Calculated properties

MACE-MPA-0 (machine-learned potential) predicts that PdNiSi2 [P2_1/m] (-1% biaxial strain in the (001) plane) has a strain energy of 1.887 meV per atom and an average in-plane normal stress (+ tensile, − compressive) of -2.297 GPa. HSE06@PBE predicts that hexagonal WO3 [P6/mmm] (+1.6% uniaxial strain along [0001]) has a calculated energy band gap of 2.17 eV. In experiments on WO3 (hexagonal, P6/mmm), the optical gap is 3.17 eV (nanostructure, hydrothermal nanosheet film grown with 20% ethanol, UV-Vis Tauc plot). PBEsol gives CsKTe [F-43m] (on the lattice of CsKSe) a static ε_r of 5.5. HSE06@PBE predicts that an isolated sheet of ordered SnSe0.5Te0.5 (+2% biaxial strain in its plane) has an ionization potential of 4.63 eV.